Simulation summary

According to HSE06, the (10-10) surface of Fe2Mo [P6_3/mmc, hexagonal] (4.0 Å slab) (remark: doubtful) has an electron work function of 4.2 eV.

According to r2SCAN, the (001) surface of Lu5Ir2 [C2/c, monoclinic] (7.0 Å slab) has an electron work function of 3.3 eV.

According to PBEsol, the (10-11) surface of Ti2Pt3Zn2 [R-3m, rhombohedral] (11.2 Å slab) has an electron work function of 3.4 eV.

According to PBEsol, As substituting for S (next to 1 Mo and 2 Nb) in a sheet of NbMoS2Se2 (1 in 12) (remark: doubtful) has an electron work function of 5.5 eV.

According to vdW-DF2, a (110) film of CoPt2Cu (about 8 Å thick, with Al for the outermost Co) has an electron work function of 5.3 eV.

At the r2SCAN level, the (10-10) surface of PtPd2Au [R-3m, rhombohedral] (8.0 Å slab) shows an electron work function of 5.2 eV.

According to HSE06+D3(BJ), a two-dimensional (2D) nanosheet of Nb2AgF12 [P-1, triclinic] (layer number N = 1) has an electron work function of 9.0 eV.

According to PBEsol, the (100) surface of HfTaAu [P4/nmm, tetragonal] (5.1 Å slab) has an electron work function of 3.9 eV.

According to HSE06, the (110) surface of FePt5 [P4/mmm, tetragonal] (5.8 Å slab) has an electron work function of 5.4 eV.

At the PBEsol level, the (100) surface of AgCuSb [I4/mmm] (8.3 Å film) shows an electron work function of 4.4 eV.

According to PBEsol, a slab model of the (100) surface of Pt2ZnGa2 (roughly 14 angstroms thick, using the ordered phase's crystallographic axes) has an electron work function of 4.9 eV.

At the r²SCAN+SOC level, the (110) surface of Sc3VRu4 [P4/mmm, tetragonal] (4.4 Å slab) shows an electron work function of 3.2 eV.

According to r2SCAN, the (101) surface of Ru2Co2CuAl5 [P4/mmm, tetragonal] (11.6 Å slab) has an electron work function of 4.0 eV.

At the rev-vdW-DF2 level, a (110) film of HfAl (about 12 Å thick, with Zr for the outermost Hf) shows an electron work function of 3.3 eV.

At the HSE03+SOC level, the (110) surface of Sc3Ir2Cu [P4/mmm, tetragonal] (8.9 Å slab) shows an electron work function of 3.9 eV.

According to r²SCAN+SOC, the (101) surface of HfTa5Mo4 [P4/mmm] (9.5 Å film) has an electron work function of 3.7 eV.

At the PBEsol level, a (001) film of LaZn2In (about 8 Å thick (on the ordered crystal's own axes), with Cd for the outermost In) shows an electron work function of 3.6 eV.

According to rev-vdW-DF2, a sheet of Zr3S3Se2Te [Cm] (2 layers) (remark: doubtful) has an electron work function of 5.3 eV.

According to HSE06, the (001) surface of Ti2WCu4Al [P21/m] (11.3 Å film) has an electron work function of 3.5 eV.

At the HSE06 level, a slab model of the (100) surface of Fe5Rh (thickness ≈ 13 Å, Os substituted for the outermost Fe) (remark: doubtful) shows an electron work function of 5.2 eV.

According to HSEsol, the (11-20) surface of CaAu2Al [R-3m] (4.5 Å film) has an electron work function of 3.1 eV.

According to r2SCAN, the (11-20) surface of Ta2VO6 [P-31m, trigonal] (7.7 Å slab) has an electron work function of 4.5 eV.

According to WC, the (10-10) surface of Ti5Co [P6_3/mmc, hexagonal] (4.7 Å slab) has an electron work function of 3.1 eV.

According to HSE06, a slab model of the (10-10) surface of CaZnPb (thickness ≈ 12 Å, Ga substituted for the outermost Zn) has an electron work function of 4.6 eV.